DFT results

MACE-MPA-0 (machine-learned potential) run on SnBaSb2O8 in C2/m finished: isotropic shear modulus μ (Hill approximation) = 20.53 GPa, Hill-averaged Young's modulus = 51.34 GPa, ν_VRH = 0.251, polycrystalline longitudinal sound velocity = 3.525 km s⁻¹, vt (polycrystal) = 2.034 km s⁻¹, θD^el = 258.9 K
MACE-MPA-0 (machine-learned potential) run on CoGaAl2 in Cmcm finished: isotropic shear modulus μ (Hill approximation) = 61.61 GPa, Hill-averaged Young's modulus = 157.8 GPa, ν_VRH = 0.281, polycrystalline longitudinal sound velocity = 6.127 km s⁻¹, vt (polycrystal) = 3.383 km s⁻¹, θD^el = 464.8 K
PET-OMAD-S (machine-learned potential) run on In4BP2As3 in R3m finished: isotropic shear modulus μ (Hill approximation) = 26.06 GPa, Hill-averaged Young's modulus = 68.86 GPa, stiffness matrix element C11 = 94.21 GPa, stiffness matrix element C12 = 47.00 GPa, stiffness matrix element C13 = 41.40 GPa, stiffness matrix element C33 = 133.5 GPa
PET-OMAD-S (machine-learned potential) run on Al4MgLi3 in P-4m2 finished: isotropic shear modulus μ (Hill approximation) = 17.91 GPa, Hill-averaged Young's modulus = 47.56 GPa, stiffness matrix element C11 = 84.67 GPa, stiffness matrix element C12 = 12.60 GPa, stiffness matrix element C13 = 42.40 GPa, stiffness matrix element C33 = 51.13 GPa